First-principles data

## TaWCN (P3m1)
LDA (VWN) results
density of states at the Fermi level: 0.194 states/eV per atom

## Zr4In2BO (P-3m1), under 4 GPa
PBEsol results
density of states at the Fermi level: 0.446 states/eV per atom

## RuNiGe2 (P21), under 8 GPa
PBE results
density of states at the Fermi level: 0.148 states/eV per atom

## YInN2 (P4/mmm), biaxial ε∥ = +1%, (001) plane
PBE results
density of states at the Fermi level: 0.034 states/eV per atom
strain energy per atom: 2.282 meV/atom
average in-plane stress (tensile positive): 2.727 GPa